Calculated properties

Compound; Symmetry; Case; Functional; Remark; Maximum local spin moment [μB]
AgCoF4; Cmmm; (010) surface, 14.5 Å film; vdW-DF2; not the ground state; 2.697
wolframite NiO4W(110) slab; -; 10.6 Å slab; SCAN+rVV10; not the ground state; 1.670
monoclinic O4TiV(001) slab; P2_1/m; 17.9 Å slab; r2SCAN; -; 0.792
MgY2CoO6; R-3; (11-20) surface, 10.8 Å film; r2SCAN; -; 2.122
triclinic Cl3MoS; P-1; -; LDA; -; 0.910
trigonal FeIO6Sr(11-20) slab; P312; 7.8 Å slab; r2SCAN; "not the ground state; doubtful: two programs disagree under PBEsol"; 2.883
EuMoO4; I41/a; (001) surface, 11.5 Å film; HSE06; -; 6.779
monoclinic AgCrS4Ti; P2; -; LDA; -; 3.042
NaMgCuF6; P312; -; r²SCAN+rVV10; -; 1.230
CoS26; P1; -; TASK; -; 2.249
Mg5ZnO6; R32; neutral Mg vacancy (site 1 of 2), 48-atom cell; r2SCAN; -; 0.329
monoclinic Ba2HO6Os; Cm; -; r²SCAN+D3(BJ); not the ground state; 0.434
Ga4P3As; R3m; neutral Ga vacancy (site 5 of 8), 48-atom cell; r²SCAN+rVV10; -; 0.352
Cl2CoO8; -; freestanding sheet; PBEsol; -; 2.541
trigonal Ba3Hf2MoO9; P-3m1; -; HSEsol; -; 1.593
tetragonal Ag3CrS4; I-42m; -; HISS; -; 2.184